Compound, Space group, System, Theory, Result
triclinic YAg2CuF8, #2, "(110)-oriented surface, outermost layer F, subsurface F and 2 F", r²SCAN, outward shift δz of outer F atoms with respect to mid-slab 0.00 Å
tetragonal FeNiRh4Al2, #123, "(100)-oriented surface, outermost layer NiRh2Al, subsurface FeRh2Al", r²SCAN, WF 4.75 eV
Ti5GeSb2, I4/mcm, "(100) surface, ending in Ti over Sb", r²SCAN, surface energy per unit area 1.54 J/m2
Rh2O3(II)-type alumina, -, "(100)-oriented surface, outermost layer O, subsurface Al, from the bulk band edges", r²SCAN, IP 7.07 eV
CuPt-type In0.5Ga0.5As, -, "(01-18)-oriented surface, outermost layer As, subsurface InGaAs, from the bulk band edges", r2SCAN+rVV10, conduction band minimum below the vacuum level 4.88 eV
triclinic C14H8N2O6U, #2, "(101)-oriented surface, outermost layer a half layer of O2H2, subsurface 2 H, from the bulk band edges", HSE, IP 6.34 eV
W6PCl17, C2, "(100) surface, ending in Cl over 3 Cl, from the bulk band edges", r2SCAN+U+rVV10, IP 7.02 eV
Cu2ZnGeTe3S, Cm, Ge vacancy, r2SCAN+rVV10 with HSE06 band edges, E(+2/+1) - E_VBM 0.11 eV; E_CBM - E(+2/+1) 0.38 eV
clinoenstatite (magnesium metasilicate), #14, "(100)-oriented surface, outermost layer a half layer of Mg, subsurface O, from the bulk band edges", HSE, IP 6.72 eV
V3O5, P2/c, "(001) surface, ending in 2 O over 2 O and 2 V, from the bulk band edges", r2SCAN+U, conduction band minimum below the vacuum level 5.00 eV
luzonite-type In0.25Ga0.75N, -, O replacing N, r2SCAN with HSE06 band edges, E(+1/0) - E_VBM 2.13 eV; donor ionization energy (+1/0) 0.02 eV
SrNb6O16, Amm2, "(010) surface, ending in Nb2O2 over O, from the bulk band edges", HSE, IP 7.07 eV